DFT results

VASP (PBEsol) gives GaAs with a GaP content of 40%, doped with 10^18.7 Be atoms/cm³ and 10^18 N atoms/cm³, after growth at 600 °C with anion share 0.4 (remark: in holes, at the solubility limit) a log10 of the doping limit per cm³ of 13.36. VASP (PBEsol) predicts that 10^20.7 cm⁻³ Ta-doped WS2 from growth at 1100 °C and anion share 0.8 (remark: in holes, at the solubility limit) has a log10 of the doping limit per cm³ of 20.97.